r2SCAN+rVV10 predicts that the (100) surface of SrPb(OH)4 [P2] has a γ_surf of 0.28 J/m2.
DFT-r2SCAN predicts that the (20-1) face of Zr2Hf [C2/m] has a γ_surf of 1.82 J/m2.
r2SCAN+rVV10 predicts that the (001) face of Pb2LiSe6 [I4/mcm] (alternative termination) has a γ_surf of 0.40 J/m2.
DFT-r2SCAN gives the (010) face of In4NiK [Cmcm] (treated as non-magnetic) a γ_surf of 0.52 J/m2.
r2SCAN+rVV10 gives the (102) surface of La2BiO2 [I4/mmm] a γ_surf of 0.92 J/m2.
DFT-PBE predicts that the (112) face of Au2BaGe2 [I4/mmm] has a γ_surf of 0.54 J/m2.
r2SCAN+rVV10 predicts that the (10-14) face of dolomite-type barium titanium borate has a γ_surf of 0.79 J/m2.
r2SCAN+rVV10 predicts that the (210) face of SnNiLaH [Pnma] (treated as non-magnetic) has a γ_surf of 1.13 J/m2.
r2SCAN+rVV10 gives the (11-2) face of Pb2TlBr4Cl3 [C2/m] a γ_surf of 0.30 J/m2.
r2SCAN+rVV10 predicts that the (001) surface of PtGeP [Pbca] has a γ_surf of 1.32 J/m2.
DFT-PBE gives the (111) face of Sn2Y [Cmcm] a γ_surf of 0.80 J/m2.
DFT-r2SCAN gives the (10-10) face of SnY2 [P63/mmc] a γ_surf of 1.07 J/m2.
DFT-r2SCAN predicts that the (110) face of RhLaGe2 [Cmcm] has a γ_surf of 1.21 J/m2.
DFT-r2SCAN gives the (11-20) face of ScLuLa2O6 [R3] a γ_surf of 1.17 J/m2.
r2SCAN+rVV10 gives the (10-14) face of V2CN [R-3m] a γ_surf of 1.60 J/m2.
DFT-PBE predicts that the (10-13) face of Cu2La4S3 [P-3m1] has a γ_surf of 1.01 J/m2.
DFT-r2SCAN predicts that the (112) face of Os2USi2 [I4/mmm] has a γ_surf of 2.31 J/m2.
DFT-PBE predicts that the (111) surface of BaLaIr4 [F-43m] has a γ_surf of 1.15 J/m2.
r2SCAN+rVV10 predicts that the (211) face of AlLiSi [F-43m] (remark: may be polar) has a γ_surf of 1.30 J/m2.
DFT-r2SCAN predicts that the (31-1) face of SnPd2Ba2 [C2/c] has a γ_surf of 0.56 J/m2.
DFT-r2SCAN predicts that the (100) face of B2 ruthenium monosilicide has a γ_surf of 1.89 J/m2.
DFT-PBE gives the (100) surface of BaPtSi3 [I4mm] a γ_surf of 0.79 J/m2.
r2SCAN+rVV10 gives the (111) surface of Li3Pd8Pb5 [Pm-3m] a γ_surf of 0.93 J/m2.
DFT-r2SCAN gives the (30-31) surface of Li2Pt [P6/mmm] a γ_surf of 0.93 J/m2.